{"compound": "a bilayer of PtSSe (S-Pt-Se from the bottom) on ZrS2 in AbC BaC stacking", "system": "sites lettered from the bottom, anions in capitals, strained to a common lattice", "method": "DFT (LDA)", "remark": "not checked against measurements", "energy relative to AbC AcB stacking [meV per unit cell]": 12.93, "interlayer spacing between the facing atomic planes [Å]": 2.761, "electrostatic potential step (vacuum above minus below) [mV]": 442.1, "interlayer shear mode of rigid layers [cm-1]": 16.8, "interlayer breathing mode of rigid layers [cm-1]": 33.4}